With HSE06 on r²SCAN geometries, we obtain for a Zn atom (bonded to 4 O at 1.92 to 2.04 Å) in low-density amorphous InGaZnO4 (4.75 g/cm³) (quenched structure 1, no defects) (remark: such values missed their lab check; a learned potential made the glass) a C_Q (e²qQ/h) of ⁶⁷Zn of 23.5 MHz.